DFT results

According to DFT (r2SCAN), Li$_2$PtP (P6$_3$/mmc, #194) has an incompressibility of 78 GPa.